compound & space group & case & method & remark & energy of formation [eV] \\
\hline
monoclinic Ga$_5$AlP$_3$As$_3$ & Pm, monoclinic & F$_{i}^{0}$, 24-atom supercell, referenced to the pure elements & PET-MAD-S 1.6 (machine-learned potential) & - & -2.40 \\
orthorhombic tridymite (SiO$_2$) & C222$_1$, orthorhombic & V$_{O}^{0}$ (site 2 of 3), supercell of 36 atoms, under silicon-rich conditions & PET-OMat-S (machine-learned potential) & - & 0.63 \\
rhombohedral Hf$_2$Ti$_2$NbN$_5$ & R3m, rhombohedral & Hf$_{Nb}^{0}$, 40-atom supercell, referenced to the pure elements & DFT (PBEsol) & - & -1.41 \\
rhombohedral GeP$_3$ & R$\bar{3}$m, rhombohedral & V$_{Ge}^{0}$, supercell of 32 atoms, under germanium-rich conditions & DFT (PBE) & doubtful: it includes the strain energy of another functional's geometry & 0.97 \\
CsCl-type RuSi & Pm-3m & neutral Ru vacancy, 32-atom cell, Ru-rich & DFT (PBEsol) & - & 2.23 \\
monoclinic BiSb$_3$Se$_2$Te$_4$ & Cm, monoclinic & Sb$_{Te}^{0}$ (site 2 of 4), 30-atom supercell, referenced to the pure elements & PBE+D3(BJ) & - & 0.87 \\
Al2GaAs3 & Cc & neutral Al-on-Ga antisite, 36-atom cell, from the pure elements & PBE+D4 & doubtful: it includes the strain energy of another functional's geometry & -0.26 \\
Au2In3Sn & R3m & neutral Sn-on-In antisite (site 2 of 3), 24-atom cell, from the pure elements & SevenNet-l3i5 (machine-learned potential) & - & 0.22 \\